{"compound": "tetragonal rubidium mercury tin telluride (Rb2HgSnTe4)", "space_group": "I-42m, #121", "system": "(110) facet", "method": "r2SCAN meta-GGA", "remark": "may be polar", "surface energy σ [J/m2]": 0.41}
{"compound": "B2 LiMg", "space_group": "Pm-3m, #221", "method": "r2SCAN+rVV10", "crystal density [g/cc]": 1.29, "formation energy ΔEcp relative to the most competing phases [meV atom⁻¹]": -8, "atomisation energy per atom [eV per atom]": 1.77, "electronic density of states at the Fermi level N(EF) [per eV per atom]": 0.39}
{"compound": "antiperovskite Ti3TlN", "method": "DFT (PBEsol)", "shear modulus [GPa]": 53, "E-modulus [GPa]": 143}
{"compound": "monoclinic MnI2·2H2O", "space_group": "C2/m, #12", "method": "r2SCAN meta-GGA", "average volume per atom [Å3/atom]": 18.1}
{"compound": "cubic perovskite SrNbO3", "method": "r2SCAN meta-GGA", "total magnetic moment per atom [μB/atom]": 0.00}
{"compound": "rhombohedral iron cobalt gallium silicide (Fe4Co8GaSi3)", "space_group": "R-3m, #166", "system": "(0001) facet", "method": "r2SCAN meta-GGA", "work function Φ [eV]": 4.54}
{"compound": "orthorhombic holmium gallium oxide (Ho3GaO6)", "space_group": "Cmc2_1, #36", "method": "r2SCAN meta-GGA", "largest principal value of the r2SCAN BTE lattice thermal conductivity tensor at 300 K [W/(m K)]": 7.51}
{"compound": "trigonal Sb2Br9", "space_group": "P-3m1, #164", "method": "r2SCAN+rVV10", "enthalpy of formation [eV per atom]": -0.36}
{"compound": "monoclinic platinum boride (Pt5B2)", "space_group": "C2/c, #15", "method": "r2SCAN meta-GGA", "middle principal plasma frequency normalised by the highest": 0.94, "fraction of incident solar radiation absorbed by a flat surface [%]": 41, "luminous transmittance in daylight (10 nm film) [%]": 30, "plasmonic figure of merit −ε′/ε″ at 633 nm": 0.141, "reflectance (633 nm) [%]": 54, "ΔR between polarizations at 633 nm [points]": 9}
{"compound": "Hf2Ni2Si3", "space_group": "C2/m", "method": "r2SCAN meta-GGA", "shear modulus [GPa]": 72, "E-modulus [GPa]": 189}
{"compound": "triclinic SbSiSe", "space_group": "P-1, #2", "method": "r2SCAN+rVV10", "average volume per atom [Å3/atom]": 28.3}
{"compound": "tetragonal zirconium manganese antimonide (Zr5MnSb2)", "space_group": "I4/mcm, #140", "method": "r2SCAN meta-GGA", "average volume per atom [Å3/atom]": 21.5}